When Ca-site Sr (14-fold site) in hexagonal Ca5As3 in No. 193 (substitution level 1/20) is calculated with r2SCAN meta-GGA, the unit-cell parameter a is 8.524 Å, the lattice constant c is 6.862 Å, the ⟨d_NN⟩ (dopant site, 14-fold coordination) is 3.465 Å and the volumetric strain based on volume per atom is 1.461 %.
We ran HSE06 hybrid DFT on a neutral Hf vacancy (6-fold site) in Hf4SiN3 in P63/mmc (48-atom cell) (remark: doubtful) and found that its electronic density of states near the Fermi level (within about 0.4 eV) is 0.214 states/eV per atom.
When As substituting for O (site 3 of 4) in Li2B4O7 in I41cd (1 in 28) is calculated with DSH (remark: doubtful), the computed max. energy gap near E_F is 4.590 eV. In experiments on undoped Li2B4O7 (I41cd), the optical gap is 7.3 eV (absorption edge).
When a (110) slab of tetragonal Ti5Te4 in No. 87 (7.1 Å thin film) is calculated with DFT (PBEsol), the electronic density of states near the Fermi level (within about 0.2 eV) is 0.639 states/eV per atom.